DFT results

| Compound | Space group | Method | Optical reflectivity R at 450 nm [%] | Optical reflectivity R at 550 nm [%] | Optical reflectivity R at 633 nm [%] | Optical reflectivity R at 650 nm [%] |
|---|---|---|---|---|---|---|
| HfFeSi2 | Pnma | r2SCAN meta-GGA | 49 | 55 | 57 | 57 |
| LaNi2GaN | Cmcm | r2SCAN meta-GGA | 46 | 53 | 57 | 57 |